| crystal | space group | system | functional | remark | result |
|---|---|---|---|---|---|
| tetragonal CuAl2 | #140 | I bound to the Al vacancy, I adjacent to 4 Cu and 11 Al | DFT-r2SCAN | - | Bader charge of I -0.63 e; Bader volume of I 25.4 Å³ |
| bare RuAl(110) | - | I atom (bonded to Ti, and to Ru of the surface) of intact adsorbed TiI4, coverage 1.00 per nm² | r2SCAN on r2SCAN+rVV10 geometries | partly dissociated, with a bond stretched by over 18%; at best metastable, as a reacted form is lower | Bader charge of I (ground state) -0.44 e; Bader charge of I (with the core hole, counting its charge) -0.02 e; adsorbate's gain of Bader electrons with the core hole (which overstates the charge transfer) 0.76 |
| hydroxylated monoclinic HfO2 (-111) facet with 2.3 terminal OH and 2.3 μ-OH groups per nm² | - | I atom (in HfI3; bonded to Hf, and to Hf of the surface; one of 2 alike) of reacted HfI4 (split into HfI3 (on Hf and O) and I (on Hf)), 0.76 nm⁻² coverage | r2SCAN on r2SCAN+rVV10 geometries | other products may be lower | Bader charge of I (ground state) -0.56 e; Bader charge of I (with the core hole, counting its charge) 0.10 e; adsorbate's gain of Bader electrons with the core hole (which overstates the charge transfer) 0.21 |
| distorted form of the adsorbate-free c-TaN(100) surface | - | I atom (bonded to Ta of the surface) of reacted SiH2I2 (split into H2ISi (on Ta) and I (on Ta)), 0.65 nm⁻² coverage | r2SCAN on r2SCAN+rVV10 geometries | the thin slab distorts; the surface is metastable, as it has a lower form; other products may be lower | Bader charge of I (ground state) -0.56 e; Bader charge of I (with the core hole, counting its charge) 0.02 e; adsorbate's gain of Bader electrons with the core hole (which overstates the charge transfer) 0.48 |
| TiN | Fm-3m | I trapped at a vacancy of N, I next to 6 Ti and 12 N | DFT-r2SCAN | - | Bader charge of I -0.56 e; Bader volume of I 19.6 Å³ |
| amorphous SiO2 with 4.1 OH per nm² | - | I atom (in HfI2; bonded to Hf; one of 2 alike) of the adsorbed product of the step O-H* + O-HfI3* → (O)2HfI2* + HI (earlier: HfI4 binds at O-H and loses I as HI), coverage 0.69 per nm² | r2SCAN on r2SCAN+rVV10 geometries | one small patch, and a learned potential made the glass; the surface is metastable, as it has a lower form; the product may have lower forms | Bader charge of I (ground state) -0.54 e; Bader charge of I (with the core hole, counting its charge) 0.17 e; adsorbate's gain of Bader electrons with the core hole (which overstates the charge transfer) 0.16; range of the initial-state I 3d5/2 shifts over the like atoms (highest less lowest) 0.15 eV |
| β-Si3N4 (0001) facet functionalized with NH2 at 6.0/nm² and NH at 6.0/nm² | - | I atom (no bond to the surface; accepting 3 H bonds from N) of reacted HI (split into I (with no bond to the surface) and H (on N)), 0.67 nm⁻² coverage | r2SCAN on r2SCAN+rVV10 geometries | other products may be lower | Bader charge of I (ground state) -0.77 e; Bader charge of I (with the core hole, counting its charge) 0.06 e; adsorbate's gain of Bader electrons with the core hole (which overstates the charge transfer) 0.18 |
| gaseous tantalum pentaiodide (TaI5) | - | I atom (bonded to Ta; I-Ta 2.71 Å; one of 2 alike), free gas-phase molecule | r2SCAN on r2SCAN+rVV10 geometries | - | Bader charge of I (ground state) -0.39 e; Bader charge of I (with the core hole, counting its charge) 0.13 e |
| clean Cu(111) | - | I atom (in ISi; bonded to Si) of reacted SiI4 (split into ISi (on Cu) and 3 × I (on Cu)), 1.14 nm⁻² coverage | r2SCAN on r2SCAN+rVV10 geometries | other products may be lower | Bader charge of I (ground state) -0.49 e |
| ZnSe | F-43m | I on Se's site at the coherent twin boundary on (111), a rotation twin, charge +1 | DFT-r2SCAN | - | Bader charge of I (on the site nearest the fault plane) -0.45 e; distance from I to its nearest atom (on the site nearest the fault plane) 2.788 Å; Bader charge of I (far from the fault) -0.44 e; distance from I to its nearest atom (far from the fault) 2.786 Å |
| hexagonal ZnO | #186 | iodine on an oxygen site at an I1-type (0001) stacking fault, q = +1 | DFT-r2SCAN | - | Bader charge of I (on the site nearest the fault plane) -0.40 e; distance from I to its nearest atom (on the site nearest the fault plane) 2.57 Å; Bader charge of I (far from the fault) -0.40 e; distance from I to its nearest atom (far from the fault) 2.572 Å |
| unpassivated germanium (100) in the p(2×2) tilted-dimer structure | - | I atom (in H2ISi; bonded to Si, and to Ge of the surface) of reacted SiH2I2 (split into H2ISi (on Ge) and I (on Ge)), 0.78 nm⁻² coverage | r2SCAN on r2SCAN+rVV10 geometries | other products may be lower | Bader charge of I (ground state) -0.43 e; Bader charge of I (with the core hole, counting its charge) 0.09 e; adsorbate's gain of Bader electrons with the core hole (which overstates the charge transfer) 0.43 |